β-Si3N4, V_Si-Ge_Si complex, charge -1, spin 1/2, about C1 symmetry, nucleus: N with 2 Si at 1.69 Å, with the most spin by DFT-HSE06 → ¹⁴N isotropic hyperfine coupling constant 32.9 MHz, nitrogen-14 anisotropic hyperfine parameter (A∥ − a)/2 36.8 MHz, ¹⁴N nuclear quadrupole coupling constant 5.47 MHz, EFG asymmetry (Vxx − Vyy)/Vzz 0.61, net spin within the atom's Voronoi cell 0.795 electrons, Ns↑ − Ns↓ in the atom's PAW sphere 0.022 electrons